- V3GeN2 in P6_3/mmc, no. 194, on the lattice of Ti3GeN2: SOGGA11 DOS near EF (about ±0.4 eV) 1.021 states/eV per atom, near-EF spin polarization 0.12 %, largest on-site spin moment 0.051 Bohr magnetons
- AgAlTe2 in Cm, no. 8: HSE06 DOS near EF (about ±0.4 eV) 0.081 states/eV per atom